{"formula": "InGa3Sb2As2", "sg": "Pm", "xc": "DFT (LDA)", "remark": "doubtful: it includes the strain energy of another functional's geometry", "alloy formation enthalpy from the Pm parent compounds InGa3Sb4 and InGa3As4 [meV atom⁻¹]": 25.11}